{"compound": "Cs3Hg2Cl7", "space_group": "I4/mmm, no. 139", "method": "r²SCAN+rVV10", "distance to the next valence band [eV]": 0.00}
{"compound": "BaIn2Se4", "space_group": "Cccm, no. 66", "method": "r²SCAN+rVV10", "electron density of states mass [m_e]": 0.51, "effective density of conduction states at 300 K [per cm³]": 9.1e+18, "distance to the next conduction band [eV]": 0.61, "hole mass [m_e]": 1.2, "hole density of states mass [m_e]": 2.5, "effective density of valence states at 300 K [per cm³]": 1e+20}
{"compound": "GdTc3O12", "space_group": "R3c, no. 161", "method": "r²SCAN", "nearest neighbours (Tc–O) [Å]": 1.68, "nearest neighbours (Gd–O) [Å]": 2.27}
{"compound": "TmMg2", "space_group": "P63/mmc, no. 194", "method": "r²SCAN", "bulk modulus [GPa]": 47}